Crystal & Case & Theory & Remark & Result \\
\hline
the first transition state in the aqueous cleavage of the Al-N bond of Al(OH)2(H2O)-NH2 (a cluster model of AlN) by HCl & 3 further explicit waters, etchant at 1 mol/L, its parts already together, a path on which the metal first binds the new group; at this point: Al-Cl forms and H transfer & ωB97M-V/SMD//B3LYP-D4 & - & Al-N Wiberg bond order (bond to the leaving group) 0.42; intrinsic atomic orbital charge on the central Al 1.52 e; intrinsic atomic orbital charge on the leaving N -0.83 e; Al-Cl Wiberg bond order (forming bond) 0.18 \\
second TS in the oxidation of the Al-N linkage of the Al(OH)$_2$(H$_2$O)-NH$_2$ AlN cluster by H$_2$O$_2$ in aqueous solution & 3 further explicit waters, etchant at 1 mol/L, multistep oxidation; at this point: N-O forms, Al-N breaks, O-O breaks and H transfer & ωB97M-V/SMD//B3LYP-D4 & probably too high, as this functional overestimates saddles with a long O-O bond & Al-N Wiberg bond order (bond to the leaving group) 0.12; intrinsic atomic orbital charge on the central Al 1.52 e; intrinsic atomic orbital charge on the leaving N -0.67 e \\